First-principles data

r2SCAN+rVV10 gives CeAgTeS (space group R$\bar{3}$m) an electron density-of-states effective mass of 5.6 m_e, a conduction-band effective DOS at 300 K of 3.3e+20 cm⁻³, an energy distance to the next-lowest conduction band with the same spin orientation of 0.09 eV, an E$_{CBM}$(opposite spin) − E$_{CBM}$ of 0.50 eV, a m$_h$* of 3.9 m_e and a hole DOS effective mass of 2.9 m_e.
r²SCAN gives LiCN (space group Pnma) an electron density-of-states effective mass of 1.3 m_e, a conduction-band effective DOS at 300 K of 3.8e+19 cm⁻³, a gap to the next-higher conduction band of 0.80 eV, a m$_h$* of 8.8 m_e, a hole DOS effective mass of 19 m_e and a hole effective density of states (Nv) at 300 K of 2e+21 cm⁻³.
r²SCAN predicts that CaMg$_2$Al$_6$O$_{12}$ (space group P$\bar{6}$) has an electron density-of-states effective mass of 3.1 m_e, a conduction-band effective DOS at 300 K of 1.4e+20 cm⁻³, a gap to the next-higher conduction band of 2.89 eV, a m$_h$* of 7.2 m_e, a hole DOS effective mass of 14 m_e and a hole effective density of states (Nv) at 300 K of 1.3e+21 cm⁻³.
r²SCAN predicts that MgInAlO$_4$ (space group P4$_1$22) has an electron density-of-states effective mass of 0.34 m_e, a conduction-band effective DOS at 300 K of 5e+18 cm⁻³, a gap to the next-higher conduction band of 2.23 eV, a m$_h$* of 1.9 m_e, a hole DOS effective mass of 2.9 m_e and a hole effective density of states (Nv) at 300 K of 1.3e+20 cm⁻³.
r2SCAN+U predicts that NaIn2MoF8 (space group C2/m) has an electron density-of-states effective mass of 2.9 m_e, a conduction-band effective DOS at 300 K of 1.3e+20 cm⁻³, an energy distance to the next-lowest conduction band with the same spin orientation of 1.37 eV, an E$_{CBM}$(opposite spin) − E$_{CBM}$ of 0.03 eV, a m$_h$* of 3.9 m_e and a hole DOS effective mass of 3.6 m_e.
r2SCAN+rVV10 predicts that Tl$_2$PbCeSe$_4$ (space group P2/m) has an electron density-of-states effective mass of 15 m_e, a conduction-band effective DOS at 300 K of 1.5e+21 cm⁻³, a gap to the next-higher conduction band of 0.00 eV, a m$_h$* of 0.46 m_e, a hole DOS effective mass of 1.3 m_e and a hole effective density of states (Nv) at 300 K of 3.8e+19 cm⁻³.
r2SCAN+rVV10 predicts that KLaGeSe$_4$ (space group P2$_1$) has an electron density-of-states effective mass of 1.5 m_e, a conduction-band effective DOS at 300 K of 4.7e+19 cm⁻³, a gap to the next-higher conduction band of 0.14 eV, a m$_h$* of 0.67 m_e, a hole DOS effective mass of 1.6 m_e and a hole effective density of states (Nv) at 300 K of 5.3e+19 cm⁻³.
r²SCAN predicts that RbBeInF$_6$ (space group P2$_1$/m) has an electron density-of-states effective mass of 0.73 m_e, a conduction-band effective DOS at 300 K of 1.6e+19 cm⁻³, a gap to the next-higher conduction band of 2.05 eV, a m$_h$* of 14 m_e, a hole DOS effective mass of 13 m_e and a hole effective density of states (Nv) at 300 K of 1.2e+21 cm⁻³.
r²SCAN gives NaTlIrF$_6$ (space group P$\bar{3}$1c) an electron density-of-states effective mass of 17 m_e, a conduction-band effective DOS at 300 K of 1.8e+21 cm⁻³, an energy distance to the next-lowest conduction band with the same spin orientation of 0.00 eV, an E$_{CBM}$(opposite spin) − E$_{CBM}$ of 2.52 eV, a m$_h$* of 4.1 m_e and a hole DOS effective mass of 3.3 m_e.
r2SCAN+rVV10 gives RbSnP (space group P6$_3$mc) an electron density-of-states effective mass of 0.19 m_e, a conduction-band effective DOS at 300 K of 2.1e+18 cm⁻³, a gap to the next-higher conduction band of 0.50 eV, a m$_h$* of 0.44 m_e, a hole DOS effective mass of 1.1 m_e and a hole effective density of states (Nv) at 300 K of 2.9e+19 cm⁻³.
r²SCAN predicts that YCu$_3$S$_3$ (space group P$\bar{3}$1m) has an electron density-of-states effective mass of 2.5 m_e, a conduction-band effective DOS at 300 K of 9.8e+19 cm⁻³, a gap to the next-higher conduction band of 0.03 eV, a m$_h$* of 0.65 m_e, a hole DOS effective mass of 1.2 m_e and a hole effective density of states (Nv) at 300 K of 3.3e+19 cm⁻³.
r²SCAN predicts that Bi$_6$CrO$_{12}$ (space group R$\bar{3}$) has an electron density-of-states effective mass of 3.5 m_e, a conduction-band effective DOS at 300 K of 1.6e+20 cm⁻³, a gap to the next-higher conduction band of 0.07 eV, a m$_h$* of 1.0 m_e, a hole DOS effective mass of 2.2 m_e and a hole effective density of states (Nv) at 300 K of 8.2e+19 cm⁻³.